Simulation summary

[optB86b-vdW on r²SCAN geometries] Ta (#136), Cu diffusing interstitially (remark: the same calculation in r2SCAN missed its lab check): highest saddle-point energy relative to the substitutional solute = 3.09 eV
[optB86b-vdW on r²SCAN geometries] Nb (#229), Ru diffusing interstitially (remark: the same calculation in r2SCAN missed its lab check): highest saddle-point energy relative to the substitutional solute = 3.74 eV
[RPBE on r²SCAN geometries] W (#223), Cu diffusing interstitially (remark: the same calculation in r2SCAN missed its lab check): highest saddle-point energy relative to the substitutional solute = 5.14 eV